Calculated properties

A neutral tungsten vacancy defect (Vac_W) (next to 3 Nb and 5 W) in NbW₂ intermetallic in #164 (36-atom cell, Nb-rich growth conditions) was studied in DFT (r2SCAN), where its ΔE_f equals 4.17 eV. Within BEEF-vdW, a neutral rhenium vacancy defect (Vac_Re) in a sheet of ReOF₂ (32-atom host supercell, chemical potentials taken from the elemental phases) (remark: doubtful: it includes the strain energy of another functional's geometry) is found to have a ΔE_f of 2.76 eV.